Computed values

the aqueous cleavage of the Hf-O bond of HfF3-OHf(OH)3 (a cluster model of HfO2) by HF2⁻, 3 further explicit waters, etchant at 1 mol/L, an alternative to the lowest path found, a path on which the metal first binds the new group / ωB97M-V/SMD//B3LYP-D4 (remark: this method missed its lab check; the metal has fewer neighbors than in many solids, so may react far more easily than its film; the metal may hold too few waters; ωB97M-V's barriers on metals are below measured ones; forms with a further bridge, which can be much lower, were left out) / free energy of activation ΔG<sub>act</sub> (25 °C, max. rise from reactants or any prior minimum): 56.4 kJ mol⁻¹
aqueous cleavage of the Si-H bond of SiH-H on an edge of a ten-atom cage cut from silicon and capped with H, as on a (100) face (a cluster model of silicon) by OH⁻ with N(CH3)4⁺, 3 further explicit waters, etchant at 1 mol/L, its parts already together, associative path / r2SCAN-D4/SMD//B3LYP-D4 (remark: this method missed its lab check; B3LYP-D4 and ωB97M-V disagree, so the saddle may be misplaced) / free energy of activation ΔG<sub>act</sub> (25 °C, max. rise from reactants or any prior minimum): 54.5 kJ mol⁻¹ / common logarithm of the transition-state theory (TST) rate per bond per second with 1 molar pre-associated etchant at 25 °C: 3.2
Si–O bond-breaking reaction in NH<sub>3</sub>-assisted aqueous hydrolysis of a low-k organosilicate, modeled by the Si(CH<sub>3</sub>)(OH)<sub>2</sub>-OSi(OH)<sub>3</sub> cluster, 3 further explicit waters, etchant at 1 mol/L, associative path / LC-ωPBE-D3(BJ)/SMD//B3LYP-D4 (remark: this method missed its lab check) / free energy of activation ΔG<sub>act</sub> (25 °C, max. rise from reactants or any prior minimum): 73.0 kJ mol⁻¹ / log10 of the Eyring rate constant per bond (s⁻¹) at 25 °C and 1 M etchant: 0.0
wet-etch step in which aqueous HF cleaves the Si-Si bond of the SiF<sub>3</sub>-Si(SiH<sub>3</sub>)<sub>2</sub>GeH<sub>3</sub> cluster representing SiGe, 3 further explicit waters, etchant at 1 mol/L, associative path / ωB97M-V/SMD//B3LYP-D4 (remark: this method missed its lab check; B3LYP-D4 and ωB97M-V disagree, so the saddle may be misplaced) / free energy of activation ΔG<sub>act</sub> (25 °C, max. rise from reactants or any prior minimum): 87.5 kJ mol⁻¹ / log10 of the Eyring rate constant per bond (s⁻¹) at 25 °C and 1 M etchant: -2.5 / log10 k<sub>Eyring</sub> (second order, per bond, k in L mol⁻¹ s⁻¹, dilute limit, 25 °C): -2.5
Mo–O bond cleavage in MoO<sub>2</sub>(OH)-OMoO<sub>2</sub>OH (MoO<sub>3</sub> cluster model) by acetic acid in aqueous solution, 3 further explicit waters, etchant at 1 mol/L, a second alternative to the lowest path found, a path on which the metal first binds the new group / r2SCAN-D4/SMD//B3LYP-D4 (remark: this method missed its lab check; the metal has fewer neighbors than in many solids, so may react far more easily than its film; the metal may hold too few waters; ωB97M-V's barriers on metals are below measured ones; forms with a further bridge, which can be much lower, were left out) / free energy of activation ΔG<sub>act</sub> (25 °C, max. rise from reactants or any prior minimum): 49.1 kJ mol⁻¹
cleavage of the Sn-O bond of a Sn(CH<sub>3</sub>)(OH)<sub>2</sub>-OSn(OH)<sub>2</sub>CH<sub>3</sub> model cluster (tin-oxo resist) by the anion H<sub>2</sub>PO<sub>4</sub>⁻ in water, 3 further explicit waters, etchant at 1 mol/L, a path on which the metal first binds the new group / PBE0-D3(BJ)/SMD//B3LYP-D4 (remark: this method missed its lab check; rough, as its top isn't a saddle; the metal has fewer neighbors than in many solids, so may react far more easily than its film; the metal may hold too few waters; ωB97M-V's barriers on metals are below measured ones; forms with a further bridge, which can be much lower, were left out) / free energy of activation ΔG<sub>act</sub> (25 °C, max. rise from reactants or any prior minimum): 26.1 kJ mol⁻¹ / log10 of the Eyring rate constant per bond (s⁻¹) at 25 °C and 1 M etchant: 8.2
Ge-Si bond oxidation by H<sub>2</sub>O<sub>2</sub> + HF in water (SiGe, cluster model GeH(SiH<sub>3</sub>)(OH)-SiH<sub>3</sub>), 3 further explicit waters, etchant at 1 mol/L, its parts already together, an alternative to the lowest path found, multistep oxidation / LC-ωPBE-D3(BJ)/SMD//B3LYP-D4 (remark: this method missed its lab check; ωB97M-V's barriers for Ge and SiGe are far above those from measured etch rates) / free energy of activation ΔG<sub>act</sub> (25 °C, max. rise from reactants or any prior minimum): 102.7 kJ mol⁻¹
the aqueous cleavage of the Ta-O bond of TaO(OH)2-OTaO(OH)2 (a cluster model of Ta2O5) by acetic acid, 3 further explicit waters, etchant at 1 mol/L, a path on which the metal first binds the new group / PBE0-D3(BJ)/SMD//B3LYP-D4 (remark: this method missed its lab check; the metal has fewer neighbors than in many solids, so may react far more easily than its film; the metal may hold too few waters; ωB97M-V's barriers on metals are below measured ones; forms with a further bridge, which can be much lower, were left out) / free energy of activation ΔG<sub>act</sub> (25 °C, max. rise from reactants or any prior minimum): 47.7 kJ mol⁻¹ / log10 of the Eyring rate constant per bond (s⁻¹) at 25 °C and 1 M etchant: 4.4
H<sub>3</sub>PO<sub>4</sub>-mediated Sn–O bond scission in the SnO<sub>2</sub> model cluster Sn(OH)<sub>3</sub>-OSn(OH)<sub>3</sub> in water, 4 further explicit waters, etchant at 1 mol/L, a path on which the metal first binds the new group / ωB97M-V/C-PCM//B3LYP-D4 (remark: this method missed its lab check; rough, as its top isn't a saddle; the metal has fewer neighbors than in many solids, so may react far more easily than its film; the metal may hold too few waters; ωB97M-V's barriers on metals are below measured ones; forms with a further bridge, which can be much lower, were left out) / free energy of activation ΔG<sub>act</sub> (25 °C, max. rise from reactants or any prior minimum): 55.2 kJ mol⁻¹ / log10 of the Eyring rate constant per bond (s⁻¹) at 25 °C and 1 M etchant: 3.1
silicon nitride wet-etch step in which water, aided by H<sub>3</sub>PO<sub>4</sub>, cleaves the Si-N bond of the model cluster Si(OH)<sub>3</sub>-NH<sub>2</sub> in aqueous solution, 3 further explicit waters, etchant at 1 mol/L, associative path / ωB97M-V/C-PCM//B3LYP-D4 (remark: this method missed its lab check; another of the molecules may react from a side branch more easily; ωB97M-V's Si-N barriers are far below those from measured etch rates) / free energy of activation ΔG<sub>act</sub> (25 °C, max. rise from reactants or any prior minimum): 38.9 kJ mol⁻¹ / log10 of the Eyring rate constant per bond (s⁻¹) at 25 °C and 1 M etchant: 6.0
breaking of the Si-O bond in a cluster model of SiO<sub>2</sub>, Si(OH)<sub>2</sub>F-OSiH<sub>3</sub>, on reaction with HF<sub>2</sub>⁻ in the aqueous phase, 2 further explicit waters, etchant at 1 mol/L, associative path / DLPNO-CCSD(T)/CBS//B3LYP-D4 plus ωB97M-V/SMD solvation (remark: this method missed its lab check; rough, as its top isn't a saddle) / free energy of activation ΔG<sub>act</sub> (25 °C, max. rise from reactants or any prior minimum): 32.6 kJ mol⁻¹ / log10 of the Eyring rate constant per bond (s⁻¹) at 25 °C and 1 M etchant: 7.1
breaking of the Si-O bond in a cluster model of SiO<sub>2</sub>, Si(OSiH<sub>3</sub>)F<sub>2</sub>-OSiH<sub>3</sub>, on reaction with HF<sub>2</sub>⁻ in the aqueous phase, 1 further explicit water, etchant at 1 mol/L, an alternative to the lowest path found, associative path / DLPNO-CCSD(T)/CBS//B3LYP-D4 plus ωB97M-V/SMD solvation (remark: this method missed its lab check; with so few waters the barrier may be far off) / free energy of activation ΔG<sub>act</sub> (25 °C, max. rise from reactants or any prior minimum): 50.0 kJ mol⁻¹
reaction of aqueous OH⁻ and N(CH<sub>3</sub>)<sub>4</sub>⁺ with SiH<sub>2</sub>(SiH<sub>3</sub>)-H that breaks its Si-H bond (a cluster representing silicon), 3 further explicit waters, etchant at 1 mol/L, its parts already together, associative path / PBE0-D3(BJ)/SMD//B3LYP-D4 (remark: this method missed its lab check) / free energy of activation ΔG<sub>act</sub> (25 °C, max. rise from reactants or any prior minimum): 58.0 kJ mol⁻¹ / common logarithm of the transition-state theory (TST) rate per bond per second with 1 molar pre-associated etchant at 25 °C: 2.6
the aqueous cleavage of the Sn-N bond of Sn(OH)3-NHSn(OH)3 (a cluster model of the oxidised surface of a nitride of Sn) by HCl, 3 further explicit waters, etchant at 1 mol/L, its parts already together, a path on which the metal first binds the new group / LC-ωPBE-D3(BJ)/SMD//B3LYP-D4 (remark: this method missed its lab check; the metal has fewer neighbors than in many solids, so may react far more easily than its film; the metal may hold too few waters; ωB97M-V's barriers on metals are below measured ones; forms with a further bridge, which can be much lower, were left out) / free energy of activation ΔG<sub>act</sub> (25 °C, max. rise from reactants or any prior minimum): 72.9 kJ mol⁻¹ / common logarithm of the transition-state theory (TST) rate per bond per second with 1 molar pre-associated etchant at 25 °C: 0.0
cleavage of the Si–H bond in the SiH(GeH<sub>3</sub>)(OH)–H cluster model of SiGe by OH⁻ in aqueous solution, 3 further explicit waters, etchant at 1 mol/L, associative path / DLPNO-CCSD(T)/CBS//B3LYP-D4 plus ωB97M-V/SMD solvation (remark: this method missed its lab check) / free energy of activation ΔG<sub>act</sub> (25 °C, max. rise from reactants or any prior minimum): 68.3 kJ mol⁻¹ / log10 of the Eyring rate constant per bond (s⁻¹) at 25 °C and 1 M etchant: 0.8
HF<sub>2</sub>⁻-mediated Ge–Si bond breaking with NH<sub>4</sub>⁺ participation in the SiGe model compound Ge(SiH<sub>3</sub>)<sub>3</sub>-SiH<sub>3</sub> in water, 3 further explicit waters, etchant at 1 mol/L, its parts already together, direct path with no adduct / ωB97M-V/SMD//B3LYP-D4 (remark: this method missed its lab check; ωB97M-V's barriers for Ge and SiGe are far above those from measured etch rates) / free energy of activation ΔG<sub>act</sub> (25 °C, max. rise from reactants or any prior minimum): 183.2 kJ mol⁻¹ / common logarithm of the transition-state theory (TST) rate per bond per second with 1 molar pre-associated etchant at 25 °C: -19.3